First-principles data

## Ni7Pd3 (#12)
PET-OMat-S (machine-learned potential) results
frequency of the lowest Γ-point optical mode (negative values denote imaginary frequencies): 92.53 cm-1

## C2FeY2 (#12)
MACE-MPA-0 (machine-learned potential) results
frequency of the lowest Γ-point optical mode (negative values denote imaginary frequencies): 120.0 cm-1

## RhSn4 (#68)
PBEsol results
frequency of the lowest Γ-point optical mode (negative values denote imaginary frequencies): 53.18 cm-1

## Al2Fe5 (#166)
PET-OMat-S (machine-learned potential) results
frequency of the lowest Γ-point optical mode (negative values denote imaginary frequencies): 160.6 cm-1

## CuNiSc (#107)
PET-OMat-S (machine-learned potential) results
frequency of the lowest Γ-point optical mode (negative values denote imaginary frequencies): 154.6 cm-1

## CuInPdTi (#216)
PBEsol results
frequency of the lowest Γ-point optical mode (negative values denote imaginary frequencies): 115.4 cm-1

## Hf3Rh2CuGaAl2 (Amm2)
PBEsol results
frequency of the lowest Γ-point optical mode (negative values denote imaginary frequencies): 97.03 cm-1

## Cd2In2O5 (R3m)
PBEsol results
frequency of the lowest Γ-point optical mode (negative values denote imaginary frequencies): 37.75 cm-1

## Pt2Rh2Ti3 (#12)
PET-OMat-S (machine-learned potential) results
frequency of the lowest Γ-point optical mode (negative values denote imaginary frequencies): 86.79 cm-1

## N2Ti3Zr (#38)
PBEsol results
frequency of the lowest Γ-point optical mode (negative values denote imaginary frequencies): 73.08 cm-1

## CoCuNiTi (#99)
PBEsol results
frequency of the lowest Γ-point optical mode (negative values denote imaginary frequencies): 185.1 cm-1

## Br2LiRb (#129)
PET-OMat-S (machine-learned potential) results
frequency of the lowest Γ-point optical mode (negative values denote imaginary frequencies): 26.29 cm-1